First-principles data

Compound, Case, Theory, Remark, Result
amorphous SiO2 with 4.1 OH per nm², "etch step (*O)2Si(OH)2 + H2O(g) → (*O)Si(OH)3 + *OH (H2O breaking the Si-O back bond; once the site has reacted with 1 H2O), at the Si that starts bonded to O at 1.62, O at 1.63, O at 1.63 and O at 1.64 Å, whose 1.63 Å bond breaks, 1.45 nm² cell", transition-state theory on HSE06-D3(BJ)//r2SCAN+rVV10 with a CCSD(T) cluster correction, "r2SCAN+rVV10 missed its lab check on barriers; a higher saddle may lie on the way; one patch of a glass that a learned potential made; one site of one small amorphous model; the surface is metastable, as it has a lower form", "log10 of the rate of crossing the barrier in s⁻¹ (from the gas at 1 Torr, per free site, 250 °C) -10.1; log10 of the rate of crossing the barrier in s⁻¹ (from the gas at 1 Torr, per free site, 600 °C) -5.3; log10 of the rate constant of crossing the barrier in s⁻¹ (from the adsorbed state, 25 °C) -19.1; log10 of the rate constant of crossing the barrier in s⁻¹ (from the adsorbed state, 250 °C) -5.6; log10 of the rate constant of crossing the barrier in s⁻¹ (from the adsorbed state, 600 °C) 1.6"
hydrogen-terminated silicon (111) with one Si-H bond per top-layer atom, "etch step (*Si)3Si• + HBr(g) → (*Si)3SiBr + H(g) (the dangling bond taking Br from HBr), simulation box with 1.15 nm² in-plane area", transition-state theory on HSE06-D3(BJ)//r2SCAN+rVV10, this method missed its lab check on barriers; semilocal DFT tends to lower or remove radicals' barriers, "log10 of the rate of crossing the barrier in s⁻¹ (from the gas at 1 Torr, per free site, 25 °C) 0.6; log10 of the rate of crossing the barrier in s⁻¹ (from the gas at 1 Torr, per free site, 250 °C) 2.1; log10 of the rate of crossing the barrier in s⁻¹ (from the gas at 1 Torr, per free site, 600 °C) 3.1; log10 of the rate constant of crossing the barrier in s⁻¹ (from the adsorbed state, 25 °C) 4.9; log10 of the rate constant of crossing the barrier in s⁻¹ (from the adsorbed state, 250 °C) 8.7; log10 of the rate constant of crossing the barrier in s⁻¹ (from the adsorbed state, 600 °C) 10.8"
clean Si(001)-(2×1), "reaction SiH3Cl(g) → SiH2Cl* + H* (dissociative adsorption) at neighbouring atoms of two dimers in one row (bare Ge and bare Ge), slab model with a 2.36 nm² lateral cell", transition-state theory on HSE06-D3(BJ)//r2SCAN+rVV10, "r2SCAN+rVV10 missed its lab check on barriers; a state with two lone dangling bonds may have a lower, spin-polarized form", "log10 of the rate of crossing the barrier in s⁻¹ (from the gas at 1 Torr, per free site, 400 °C) 1.1; log10 of the rate of crossing the barrier in s⁻¹ (from the gas at 1 Torr, per free site, 600 °C) 1.3; log10 of the rate of crossing the barrier in s⁻¹ (from the gas at 1 Torr, per free site, 800 °C) 1.4; log10 of the rate of crossing the barrier in s⁻¹ (from the gas at 1 Torr, per free site, 1000 °C) 1.6; log10 of the rate constant of crossing the barrier in s⁻¹ (from the adsorbed state, 400 °C) 7.6; log10 of the rate constant of crossing the barrier in s⁻¹ (from the adsorbed state, 600 °C) 8.5"
Ge(100)(2×1) with two H atoms per dimer (one on each Ge), "etch step (*Ge)GeF3 + HF(g) → *GeH + GeF4(g) (HF breaking the last Ge-Ge back bond; once the site has reacted with 2 HF), simulation box with 1.28 nm² in-plane area", transition-state theory on HSE06-D3(BJ)//r2SCAN+rVV10, r2SCAN+rVV10 missed its lab check on barriers; a lower path may exist, "log10 of the rate of crossing the barrier in s⁻¹ (from the gas at 1 Torr, per free site, 25 °C) -27.8; log10 of the rate of crossing the barrier in s⁻¹ (from the gas at 1 Torr, per free site, 250 °C) -14.7; log10 of the rate of crossing the barrier in s⁻¹ (from the gas at 1 Torr, per free site, 600 °C) -7.6; log10 of the rate constant of crossing the barrier in s⁻¹ (from the adsorbed state, 25 °C) -23.4; log10 of the rate constant of crossing the barrier in s⁻¹ (from the adsorbed state, 250 °C) -8.1; log10 of the rate constant of crossing the barrier in s⁻¹ (from the adsorbed state, 600 °C) 0.1"
bilayer-stepped 4H-SiC(0001):H surface, "reaction SiH2Cl2(g) + H* → SiH2Cl* + HCl(g) (exchange with a surface group; the two bonds swap partners) at a surface C atom at a step's edge, slab model with a 2.62 nm² lateral cell", transition-state theory on RPBE//r2SCAN+rVV10, not checked against measurements, "log10 of the rate of crossing the barrier in s⁻¹ (from the gas at 1 Torr, per free site, 1100 °C) -9.3; log10 of the rate of crossing the barrier in s⁻¹ (from the gas at 1 Torr, per free site, 1350 °C) -7.2; log10 of the rate of crossing the barrier in s⁻¹ (from the gas at 1 Torr, per free site, 1600 °C) -5.6"
"fluorinated monoclinic HfO2(-111), with 18.3 F per nm²", "ligand transfer F* + Zn(CH3)2 → CH3* + ZnF(CH3), which hands CH3 to a top Hf atom (originally bonded to 5 F and 3 O), 1.31 nm² cell", transition-state theory on ωB97M-V//r2SCAN+rVV10, "r2SCAN+rVV10 missed its lab check on barriers; a lower path may exist; the products lie above the transition state; the starting site has a lower form; the surface is metastable, as it has a lower form", "log10 of the rate of crossing the barrier in s⁻¹ (from the gas at 1 Torr, per free site, 150 °C) -3.6; log10 of the rate of crossing the barrier in s⁻¹ (from the gas at 1 Torr, per free site, 250 °C) -2.7; log10 of the rate of crossing the barrier in s⁻¹ (from the gas at 1 Torr, per free site, 350 °C) -2.1; log10 of the rate constant of crossing the barrier in s⁻¹ (from the adsorbed state, 150 °C) 2.2; log10 of the rate constant of crossing the barrier in s⁻¹ (from the adsorbed state, 250 °C) 4.0; log10 of the rate constant of crossing the barrier in s⁻¹ (from the adsorbed state, 350 °C) 5.2"
ZrF4(100) in the β phase, "ligand transfer F* + SiCl4 → Cl* + SiFCl3, which hands Cl to a top Zr atom (originally bonded to 6 F), periodic surface cell, 1.54 nm² in area", transition-state theory on r2SCAN+rVV10, this method missed its lab check on barriers, "log10 of the rate of crossing the barrier in s⁻¹ (from the gas at 1 Torr, per free site, 150 °C) -4.0; log10 of the rate of crossing the barrier in s⁻¹ (from the gas at 1 Torr, per free site, 250 °C) -3.2; log10 of the rate of crossing the barrier in s⁻¹ (from the gas at 1 Torr, per free site, 350 °C) -2.6; log10 of the rate constant of crossing the barrier in s⁻¹ (from the adsorbed state, 150 °C) 1.6; log10 of the rate constant of crossing the barrier in s⁻¹ (from the adsorbed state, 250 °C) 3.5; log10 of the rate constant of crossing the barrier in s⁻¹ (from the adsorbed state, 350 °C) 4.7"